DFT (PBE) predicts that S replacing P (site 2 of 5) in a sheet of Ge₅SiAsP₅ (6.67% S-doped) (remark: doubtful) has a WF of 4.22 eV.
DFT (PBE) gives FeAlF5 (Immm) a calculated band gap of 0.47 eV.
GFN1-xTB (tight binding) gives B4P3N (P-43m) an empirical-model Hv of 24.13 GPa, a polycrystalline P-wave velocity of 11.64 km/s, a vt (polycrystal) of 7.280 km/s and a ΘD (elastic) of 1096 K.
DFT (PBEsol) predicts that a neutral In-on-P antisite defect in InAl₂As₂P (P3m1, #156) (54-atom host supercell, chemical potentials taken from the elemental phases) (remark: doubtful) has a formation enthalpy of 2.97 eV.